Relaxed structures from a DFT study of NH3 adsorbed on Mo(321) precovered with 1.2 PhEt per nm²

They can include metastable forms and reference structures, such as a clean host or a free molecule. Learned potentials proposed many of the starting structures, and made any amorphous part.

A slab (C16H23Mo99N), relaxed in rev-vdW-DF2 with the first 45 atoms held:
139
Lattice="13.6343 0 0 -5.9991 12.2436 0 0 0 27.5" pbc="T T F"
Mo 0 0 6
Mo 2.363 1.36 6
Mo 4.727 2.721 6
Mo 7.09 4.081 6
Mo 9.453 5.442 6
Mo -1.818 6.802 6
Mo 0.545 8.162 6
Mo 2.909 9.523 6
Mo 5.272 10.883 6
Mo 9.271 0.291 6.841
Mo 11.635 1.652 6.841
Mo 0.364 3.012 6.841
Mo 2.727 4.373 6.841
Mo 5.09 5.733 6.841
Mo 7.453 7.093 6.841
Mo -3.818 8.454 6.841
Mo -1.454 9.814 6.841
Mo 0.909 11.175 6.841
Mo 4.908 0.583 7.683
Mo 7.272 1.943 7.683
Mo 9.635 3.304 7.683
Mo -1.636 4.664 7.683
Mo 0.727 6.025 7.683
Mo 3.09 7.385 7.683
Mo 5.454 8.745 7.683
Mo 7.817 10.106 7.683
Mo -3.454 11.466 7.683
Mo 0.545 0.875 8.525
Mo 2.909 2.235 8.525
Mo 5.272 3.595 8.525
Mo 7.635 4.956 8.525
Mo 9.998 6.316 8.525
Mo -1.272 7.677 8.525
Mo 1.091 9.037 8.525
Mo 3.454 10.397 8.525
Mo 5.817 11.758 8.525
Mo 9.817 1.166 9.366
Mo 12.18 2.526 9.366
Mo 0.909 3.887 9.366
Mo 3.272 5.247 9.366
Mo 5.636 6.608 9.366
Mo 7.999 7.968 9.366
Mo -3.272 9.328 9.366
Mo -0.909 10.689 9.366
Mo 1.454 12.049 9.366
Mo 3.093 0.113 10.219
Mo 5.459 1.475 10.225
Mo 7.822 2.836 10.213
Mo 10.184 4.2 10.204
Mo -1.086 5.559 10.215
Mo 1.282 6.91 10.214
Mo 3.642 8.277 10.207
Mo 6.001 9.635 10.227
Mo -5.273 11.004 10.217
Mo 12.376 0.412 11.046
Mo 3.474 3.126 11.039
Mo 5.834 4.491 11.039
Mo 1.097 1.774 11.093
Mo 8.196 5.857 11.086
Mo -3.062 7.226 11.066
Mo -0.699 8.58 11.063
Mo 1.677 9.937 11.06
Mo 4.009 11.297 11.057
Mo 8.017 0.696 11.885
Mo 10.383 2.051 11.869
Mo -0.901 3.433 11.925
Mo 1.463 4.77 11.883
Mo 3.842 6.125 11.871
Mo 6.197 7.507 11.923
Mo 8.573 8.883 11.909
Mo -2.703 10.243 11.903
Mo -0.327 11.589 11.899
Mo 6.039 2.332 12.741
Mo 3.651 1.002 12.764
Mo 8.358 3.706 12.762
Mo 10.746 5.091 12.772
Mo -0.489 6.416 12.794
Mo 1.84 7.762 12.752
Mo 4.201 9.189 12.764
Mo 6.567 10.505 12.763
Mo -4.734 11.883 12.778
Mo 10.539 0.001 13.545
Mo 1.634 2.643 13.458
Mo 4.002 4.048 13.535
Mo 8.74 6.702 13.489
Mo -2.565 8.039 13.485
Mo -0.234 9.388 13.452
Mo 12.886 1.226 13.643
Mo 6.35 5.283 13.637
Mo 2.144 10.754 13.563
Mo 6.199 0.177 14.206
Mo 10.833 3.044 14.246
Mo 4.316 7.13 14.244
Mo 6.786 8.315 14.245
Mo -4.524 9.694 14.233
Mo -2.183 11.039 14.217
Mo 8.563 1.5 14.31
Mo -0.297 4.248 14.261
Mo 2.053 5.574 14.329
C 11.777 0.232 15.617
C 5.224 4.292 15.609
H 1.943 9.041 15.745
N 2.311 10.001 15.745
C 10.333 0.54 15.847
H 5.498 3.255 15.829
C 3.785 4.612 15.845
H 6.063 11.441 15.839
C 12.834 1.213 15.861
C 6.289 5.266 15.855
C -1.254 2.607 16.038
C 5.852 6.661 16.042
H 3.309 9.945 15.98
C 9.991 1.929 16.228
H 7.887 3.874 16.159
C 3.455 6 16.235
H -5.203 12.058 16.212
C 11.032 2.899 16.446
H -0.472 3.313 16.406
H 3.237 3.816 16.363
H 6.641 7.355 16.413
H 1.815 10.557 16.449
H 3.808 12.005 16.409
H 1.251 1.497 16.453
H 8.336 5.548 16.454
C 4.507 6.961 16.451
C 0.434 0.772 16.628
C 7.525 4.813 16.61
H 9.055 2.087 16.788
H 2.525 6.165 16.804
H 10.798 3.859 16.916
H 4.298 7.892 16.983
C 0.16 0.632 18.131
C 7.256 4.626 18.109
H 6.476 3.867 18.277
H 7.008 12.13 18.317
H -0.174 1.587 18.566
H 8.167 4.301 18.635
H 6.916 5.564 18.574
H 1.067 0.312 18.666

A slab (C16H23Mo99N), relaxed in rev-vdW-DF2 with the first 45 atoms held:
139
Lattice="13.6343 0 0 -5.9991 12.2436 0 0 0 27.5" pbc="T T F"
Mo 0 0 6
Mo 2.363 1.36 6
Mo 4.727 2.721 6
Mo 7.09 4.081 6
Mo 9.453 5.442 6
Mo -1.818 6.802 6
Mo 0.545 8.162 6
Mo 2.909 9.523 6
Mo 5.272 10.883 6
Mo 9.271 0.291 6.841
Mo 11.635 1.652 6.841
Mo 0.364 3.012 6.841
Mo 2.727 4.373 6.841
Mo 5.09 5.733 6.841
Mo 7.453 7.093 6.841
Mo -3.818 8.454 6.841
Mo -1.454 9.814 6.841
Mo 0.909 11.175 6.841
Mo 4.908 0.583 7.683
Mo 7.272 1.943 7.683
Mo 9.635 3.304 7.683
Mo -1.636 4.664 7.683
Mo 0.727 6.025 7.683
Mo 3.09 7.385 7.683
Mo 5.454 8.745 7.683
Mo 7.817 10.106 7.683
Mo -3.454 11.466 7.683
Mo 0.545 0.875 8.525
Mo 2.909 2.235 8.525
Mo 5.272 3.595 8.525
Mo 7.635 4.956 8.525
Mo 9.998 6.316 8.525
Mo -1.272 7.677 8.525
Mo 1.091 9.037 8.525
Mo 3.454 10.397 8.525
Mo 5.817 11.758 8.525
Mo 9.817 1.166 9.366
Mo 12.18 2.526 9.366
Mo 0.909 3.887 9.366
Mo 3.272 5.247 9.366
Mo 5.636 6.608 9.366
Mo 7.999 7.968 9.366
Mo -3.272 9.328 9.366
Mo -0.909 10.689 9.366
Mo 1.454 12.049 9.366
Mo 3.099 0.114 10.206
Mo 5.46 1.472 10.226
Mo 7.816 2.843 10.218
Mo 10.182 4.193 10.22
Mo -1.092 5.557 10.223
Mo 1.276 6.918 10.209
Mo 3.637 8.28 10.206
Mo 6.003 9.64 10.216
Mo -5.266 10.992 10.216
Mo 3.481 3.133 11.036
Mo 5.835 4.495 11.046
Mo -3.071 7.209 11.042
Mo -0.711 8.57 11.039
Mo 12.389 0.421 11.067
Mo 1.127 1.776 11.07
Mo 8.193 5.854 11.1
Mo 1.654 9.938 11.084
Mo 4.029 11.306 11.065
Mo 8.028 0.715 11.898
Mo 10.393 2.075 11.887
Mo -0.899 3.426 11.894
Mo 1.465 4.776 11.873
Mo 3.832 6.13 11.868
Mo 6.187 7.515 11.926
Mo 8.551 8.855 11.886
Mo -2.708 10.21 11.872
Mo -0.349 11.583 11.929
Mo -0.507 6.413 12.74
Mo 3.658 1.029 12.767
Mo 6.027 2.334 12.759
Mo 8.367 3.715 12.777
Mo 10.749 5.073 12.791
Mo 1.808 7.787 12.765
Mo 4.199 9.169 12.773
Mo 6.592 10.503 12.795
Mo -4.701 11.852 12.762
Mo 12.85 1.252 13.494
Mo 1.597 2.615 13.462
Mo 3.99 4.059 13.526
Mo 8.719 6.727 13.463
Mo -2.541 8.139 13.543
Mo 2.192 10.777 13.488
Mo 4.535 12.134 13.48
Mo -0.191 9.36 13.62
Mo 6.332 5.295 13.651
Mo 8.548 1.508 14.195
Mo -0.324 4.244 14.219
Mo 4.282 7.107 14.245
Mo -2.239 11.227 14.246
Mo 6.239 0.149 14.251
Mo 10.989 2.93 14.31
Mo 2.013 5.551 14.311
Mo 6.783 8.32 14.261
Mo -4.51 9.658 14.321
C 5.181 4.256 15.607
C -1.336 8.447 15.649
H 5.453 3.215 15.817
C 3.743 4.577 15.839
C 6.253 5.222 15.861
H -1.03 7.421 15.875
C -2.78 8.744 15.852
C -0.331 9.472 15.859
C 5.817 6.621 16.044
C -0.774 10.851 16.104
H 7.801 3.789 16.206
C 3.415 5.968 16.22
H 0.647 9.167 16.247
C -3.138 10.137 16.217
H 3.188 3.782 16.351
C 4.469 6.926 16.442
H 6.605 7.317 16.413
H -3.326 7.949 16.374
H 8.294 5.464 16.488
C -2.131 11.141 16.474
H 0.002 11.554 16.483
N 10.573 3.031 16.563
C 7.463 4.748 16.642
H -4.102 10.298 16.734
H 10.221 3.966 16.795
H 2.476 6.146 16.769
H 2.501 0.491 16.924
H 4.199 0.97 16.917
H 9.897 2.341 16.907
H 4.246 7.886 16.915
H 11.456 2.887 17.062
C 3.511 0.162 17.221
C 7.161 4.585 18.138
H 6.357 3.848 18.294
H 6.832 5.537 18.582
H 8.047 4.242 18.696
C -2.42 12.205 18.742
H -3.119 11.42 19.068
H -1.409 11.905 19.055
H 3.319 0.891 19.27

A slab (C16H23Mo99N), relaxed in rev-vdW-DF2 with the first 45 atoms held:
139
Lattice="13.6343 0 0 -5.9991 12.2436 0 0 0 27.5" pbc="T T F"
Mo 0 0 6
Mo 2.363 1.36 6
Mo 4.727 2.721 6
Mo 7.09 4.081 6
Mo 9.453 5.442 6
Mo -1.818 6.802 6
Mo 0.545 8.162 6
Mo 2.909 9.523 6
Mo 5.272 10.883 6
Mo 9.271 0.291 6.841
Mo 11.635 1.652 6.841
Mo 0.364 3.012 6.841
Mo 2.727 4.373 6.841
Mo 5.09 5.733 6.841
Mo 7.453 7.093 6.841
Mo -3.818 8.454 6.841
Mo -1.454 9.814 6.841
Mo 0.909 11.175 6.841
Mo 4.908 0.583 7.683
Mo 7.272 1.943 7.683
Mo 9.635 3.304 7.683
Mo -1.636 4.664 7.683
Mo 0.727 6.025 7.683
Mo 3.09 7.385 7.683
Mo 5.454 8.745 7.683
Mo 7.817 10.106 7.683
Mo -3.454 11.466 7.683
Mo 0.545 0.875 8.525
Mo 2.909 2.235 8.525
Mo 5.272 3.595 8.525
Mo 7.635 4.956 8.525
Mo 9.998 6.316 8.525
Mo -1.272 7.677 8.525
Mo 1.091 9.037 8.525
Mo 3.454 10.397 8.525
Mo 5.817 11.758 8.525
Mo 9.817 1.166 9.366
Mo 12.18 2.526 9.366
Mo 0.909 3.887 9.366
Mo 3.272 5.247 9.366
Mo 5.636 6.608 9.366
Mo 7.999 7.968 9.366
Mo -3.272 9.328 9.366
Mo -0.909 10.689 9.366
Mo 1.454 12.049 9.366
Mo 3.095 0.11 10.224
Mo 5.453 1.481 10.216
Mo 7.817 2.838 10.218
Mo 10.183 4.193 10.223
Mo -1.088 5.557 10.213
Mo 1.275 6.92 10.206
Mo 3.641 8.28 10.217
Mo 6.009 9.631 10.213
Mo -5.265 10.998 10.21
Mo 1.116 1.772 11.041
Mo 3.471 3.135 11.041
Mo 8.207 5.847 11.049
Mo -3.075 7.213 11.038
Mo 12.398 0.42 11.071
Mo 5.825 4.498 11.094
Mo -0.713 8.576 11.086
Mo 1.667 9.942 11.065
Mo 4.029 11.304 11.066
Mo 8.019 0.71 11.893
Mo 10.382 2.071 11.891
Mo -0.906 3.408 11.878
Mo 1.475 4.768 11.864
Mo 3.823 6.151 11.925
Mo 6.191 7.497 11.885
Mo 8.568 8.85 11.876
Mo -2.712 10.225 11.927
Mo -0.333 11.599 11.905
Mo 3.667 0.979 12.76
Mo 5.988 2.358 12.775
Mo 8.379 3.724 12.759
Mo 10.772 5.035 12.763
Mo -0.556 6.425 12.768
Mo 1.836 7.807 12.772
Mo 4.234 9.134 12.795
Mo 6.564 10.501 12.76
Mo -4.705 11.914 12.766
Mo 12.837 1.273 13.48
Mo 1.641 2.701 13.523
Mo 6.359 5.368 13.46
Mo 8.73 6.778 13.548
Mo -0.167 9.423 13.49
Mo 2.166 10.753 13.481
Mo 4.516 12.122 13.476
Mo -2.557 8.005 13.642
Mo 3.978 3.937 13.652
Mo 6.204 0.166 14.24
Mo 8.512 1.488 14.17
Mo 1.925 5.748 14.243
Mo -4.599 9.873 14.244
Mo -2.115 11.037 14.246
Mo 10.988 2.95 14.32
Mo -0.335 4.182 14.312
Mo 4.428 6.957 14.264
Mo 6.771 8.294 14.324
C 2.847 2.901 15.607
C 9.941 7.065 15.617
H 3.123 1.863 15.818
C 1.407 3.215 15.838
H 10.228 6.035 15.849
C 3.912 3.873 15.863
C 8.497 7.373 15.853
C -2.633 8.045 15.865
C 3.469 5.271 16.037
C -3.081 9.438 16.059
H 5.495 2.462 16.223
C 1.072 4.604 16.222
H -1.031 6.654 16.178
C 8.16 8.765 16.227
H 0.86 2.417 16.352
H 9.257 3.682 16.374
C 2.12 5.572 16.437
H 4.255 5.971 16.404
H 7.953 6.583 16.386
H -2.298 10.139 16.431
N 10.194 3.267 16.453
H 5.954 4.142 16.483
H -0.593 8.327 16.497
C -4.43 9.731 16.454
C 5.132 3.418 16.643
C -1.405 7.588 16.633
H 0.143 4.769 16.791
H 7.213 8.943 16.762
H 1.894 6.528 16.917
H -4.669 10.692 16.915
H 10.106 2.39 16.979
H 10.783 3.906 17
C 4.837 3.265 18.141
C -1.693 7.387 18.127
H 4.043 2.522 18.308
H -2.483 6.633 18.279
H 4.503 4.218 18.581
H -2.037 8.321 18.597
H 5.733 2.933 18.688
H -0.792 7.05 18.663

A slab (C16H23Mo99N), relaxed in rev-vdW-DF2 with the first 45 atoms held:
139
Lattice="13.6343 0 0 -5.9991 12.2436 0 0 0 27.5" pbc="T T F"
Mo 0 0 6
Mo 2.363 1.36 6
Mo 4.727 2.721 6
Mo 7.09 4.081 6
Mo 9.453 5.442 6
Mo -1.818 6.802 6
Mo 0.545 8.162 6
Mo 2.909 9.523 6
Mo 5.272 10.883 6
Mo 9.271 0.291 6.841
Mo 11.635 1.652 6.841
Mo 0.364 3.012 6.841
Mo 2.727 4.373 6.841
Mo 5.09 5.733 6.841
Mo 7.453 7.093 6.841
Mo -3.818 8.454 6.841
Mo -1.454 9.814 6.841
Mo 0.909 11.175 6.841
Mo 4.908 0.583 7.683
Mo 7.272 1.943 7.683
Mo 9.635 3.304 7.683
Mo -1.636 4.664 7.683
Mo 0.727 6.025 7.683
Mo 3.09 7.385 7.683
Mo 5.454 8.745 7.683
Mo 7.817 10.106 7.683
Mo -3.454 11.466 7.683
Mo 0.545 0.875 8.525
Mo 2.909 2.235 8.525
Mo 5.272 3.595 8.525
Mo 7.635 4.956 8.525
Mo 9.998 6.316 8.525
Mo -1.272 7.677 8.525
Mo 1.091 9.037 8.525
Mo 3.454 10.397 8.525
Mo 5.817 11.758 8.525
Mo 9.817 1.166 9.366
Mo 12.18 2.526 9.366
Mo 0.909 3.887 9.366
Mo 3.272 5.247 9.366
Mo 5.636 6.608 9.366
Mo 7.999 7.968 9.366
Mo -3.272 9.328 9.366
Mo -0.909 10.689 9.366
Mo 1.454 12.049 9.366
Mo 3.098 0.114 10.207
Mo 5.46 1.472 10.225
Mo 7.817 2.842 10.218
Mo 10.182 4.192 10.22
Mo -1.091 5.556 10.224
Mo 1.275 6.919 10.21
Mo 3.637 8.28 10.206
Mo 6.003 9.64 10.216
Mo -5.266 10.992 10.216
Mo 3.48 3.133 11.036
Mo 5.835 4.495 11.045
Mo -3.072 7.209 11.042
Mo -0.713 8.572 11.039
Mo 12.388 0.42 11.068
Mo 1.127 1.775 11.07
Mo 8.193 5.854 11.1
Mo 1.651 9.937 11.087
Mo 4.028 11.305 11.066
Mo 8.027 0.714 11.9
Mo 10.393 2.074 11.886
Mo -0.899 3.426 11.895
Mo 1.466 4.775 11.873
Mo 3.833 6.129 11.866
Mo 6.187 7.515 11.925
Mo 8.55 8.855 11.886
Mo -2.708 10.209 11.874
Mo -0.349 11.585 11.928
Mo -0.505 6.415 12.74
Mo 3.661 1.032 12.764
Mo 6.028 2.34 12.757
Mo 8.369 3.714 12.777
Mo 10.751 5.07 12.79
Mo 1.808 7.788 12.762
Mo 4.199 9.167 12.775
Mo 6.593 10.502 12.796
Mo -4.703 11.85 12.764
Mo 12.848 1.251 13.495
Mo 1.598 2.61 13.463
Mo 3.994 4.06 13.523
Mo 8.72 6.725 13.463
Mo -2.545 8.136 13.538
Mo 2.194 10.775 13.489
Mo 4.534 12.131 13.48
Mo 6.334 5.297 13.649
Mo -0.198 9.365 13.641
Mo 6.239 0.151 14.25
Mo 8.546 1.507 14.195
Mo -0.319 4.243 14.217
Mo 4.283 7.101 14.244
Mo -2.241 11.223 14.246
Mo 10.989 2.928 14.31
Mo 2.017 5.546 14.309
Mo 6.784 8.318 14.261
Mo -4.506 9.657 14.326
C 5.193 4.248 15.603
C -1.328 8.397 15.618
H 5.468 3.208 15.809
C 3.756 4.563 15.837
H -1.048 7.362 15.841
C -2.769 8.71 15.847
C 6.26 5.218 15.859
C -0.269 9.379 15.863
C 5.82 6.616 16.04
C -0.716 10.771 16.056
H 7.799 3.782 16.215
C 3.423 5.951 16.224
H 1.337 7.992 16.17
C -3.108 10.1 16.226
H 3.202 3.765 16.343
C 4.471 6.916 16.441
H 6.606 7.316 16.408
H -3.318 7.915 16.366
H 0.068 11.472 16.427
H 8.303 5.461 16.478
H 1.776 9.669 16.467
C -2.064 11.067 16.451
N 10.581 3.014 16.564
C 7.471 4.748 16.643
C 0.968 8.929 16.62
H 10.03 3.853 16.78
H 2.489 6.115 16.785
H -4.053 10.274 16.768
H 10.072 2.198 16.919
H 4.244 7.873 16.919
H -2.301 12.024 16.921
H 11.471 3.076 17.068
C 7.173 4.603 18.142
C 0.697 8.74 18.118
H 6.367 3.874 18.309
H -0.079 7.976 18.283
H 6.853 5.562 18.576
H 1.609 8.419 18.647
H 0.348 9.675 18.582
H 8.06 4.261 18.699
